* EuC2(100) (space group I4/mmm), slab thickness = 5.7 Å: HSE06 calculated Eg 0.00 eV
* orthorhombic LaS2(100), slab thickness = 12.1 Å: HSE06 calculated Eg 1.29 eV
* ScCu4P2(11-20) (space group R-3m), slab thickness = 3.9 Å: LDA calculated Eg 0.00 eV
* CeRhP (space group I41md): HSE06 calculated Eg 0.00 eV
* Sc6In2O(111) (space group Fm-3m), slab thickness = 10.3 Å: r2SCAN calculated Eg 0.00 eV
* HfNb2Mo8 (space group C2/m): HSE06 calculated Eg 0.00 eV
* Au3Ag (space group Cmmm): HSE06 calculated Eg 0.00 eV
* YScAg4 (space group Cmmm), (100) surface, 10.2 Å film: HSE06 calculated Eg 0.00 eV
* Sc2Pt5Zn, (100) film, about 8 Å thick (on the ordered crystal's own axes): HSE06 calculated Eg 0.00 eV
* LiZrRhPb(110) (space group F-43m), slab thickness = 9.2 Å: HSE06 calculated Eg 0.22 eV
* Pd8Si2S(110) (space group C2/m), slab thickness = 7.6 Å: HSE06 calculated Eg 0.00 eV
* ordered LiGaSTe0.25Se0.75 (space group P1): HSE06 calculated Eg 3.28 eV
* Sc3AuGa2 (space group P4/mmm): LDA calculated Eg 0.00 eV
* In4AlAs3Sb2 (space group Cm), (010) surface, 8.7 Å film: LDA calculated Eg 0.92 eV
* CaMgF4, (001) film, about 8 Å thick (on the ordered crystal's own axes): PBEsol calculated Eg 6.09 eV
* In2AlPSb2 (space group Pm): TPSSh calculated Eg 0.56 eV